MgTiRh$_4$Zn$_2$ (space group P4/mmm, No. 123), Cd atom occupying a Zn lattice site (site 1 of 2), 1 out of 8 by HSE06 hybrid DFT → substitutional energy 1.18 eV
Rh$_4$Pt (space group I4/m, No. 87), (100) surface plane, slab thickness = 9.0 Å by r2SCAN meta-GGA → γ$_{surf}$ 2.58 J m⁻²
Hf4Pt4Zn3Cd (space group P-1) by r2SCAN meta-GGA → density of states N(E) averaged over approximately E$_F$ ± 0.4 eV 0.374 states/eV per atom, E$_{mix}$ (ref. HfPtZn and HfPtCd, both Cmcm) 8.959 meV/atom
La$_2$Ir$_2$Pt$_2$P$_3$ (space group I$\bar{4}$m2, No. 119), As atom occupying a P lattice site (5-fold site), 1 out of 12 by optPBE-vdW → density of states N(E) averaged over approximately E$_F$ ± 0.4 eV 0.388 states/eV per atom
cubic K$_2$GeF$_6$, (111) surface plane, slab thickness = 14.2 Å by r²SCAN+rVV10 → γ$_{surf}$ 0.21 J m⁻²
CaMg$_6$Y (space group P$\bar{6}$m2, No. 187) by r2SCAN meta-GGA → lattice parameter a 6.774 Å, lattice parameter c 5.215 Å
AuGaS$_2$ (space group Cc, No. 9), Sn atom occupying a Ga lattice site, 1 out of 8 by GGA-PBEsol → net spin magnetic moment per cell 0.997 μ_B, maximum site-projected spin moment 0.160 μ_B
LaAu$_2$GaSi (space group P4/nmm, No. 129), neutral Ga-on-La antisite, 40-site supercell, all Δμ = 0 relative to the elemental phases by r2SCAN meta-GGA → energy of formation 4.62 eV
IrCo$_4$Al$_5$ (space group P4/mmm, No. 123), (110) surface plane, slab thickness = 8.1 Å by BEEF-vdW (remark: doubtful: it includes the strain energy of another functional's geometry) → γ$_{surf}$ 2.22 J m⁻²
Al$_5$PSb$_4$ (space group Imm2, No. 44), neutral vacancy on the Al sublattice (next to 2 P and 2 Sb), 70-site supercell by r2SCAN meta-GGA → average outward relaxation of the first-neighbor shell around the defect -0.122 Å, largest displacement of a host atom 0.475 Å
delafossite AgGaO$_2$ (space group R$\bar{3}$m, No. 166) by HSE06 hybrid DFT → calculated largest gap near E$_F$ 2.036 eV, calculated energy separation between the highest filled and lowest empty states 2.036 eV; vs experimental value: band gap = 2.4 eV (α)
CoNiGe (space group Pmc2$_1$, No. 26), neutral vacancy on the Ge sublattice (next to 3 Co and 7 Ni), 24-site supercell, all Δμ = 0 relative to the elemental phases by GGA-PBEsol → energy of formation 2.54 eV